Simulation summary

## OH-terminated amorphous Al2O3 (7.2 OH nm⁻²), tetrakis(dimethylamido)hafnium adsorbed on a full inhibitor layer of aniline (bound by aniline + OH* → C6H6N* + H2O; 4.5 per nm²), 1.11 nm² cell
optB88-vdW//r2SCAN+rVV10 results
remark: not checked against measurements; one patch of a glass that a learned potential made; the slab has a lower form
non-dissociative adsorption energy (negative if bound): -0.94 eV

## clean (111) surface of copper, tricarbonyl(trimethylenemethane)ruthenium adsorbed on a full inhibitor layer of 1-hexyne (bound by BuCCH → C6H9* + ½ H2; 6.1 per nm²), less one molecule per cell,, 1.48 nm² cell
r2SCAN+rVV10 results
remark: not checked against measurements
non-dissociative adsorption energy (negative if bound): -0.49 eV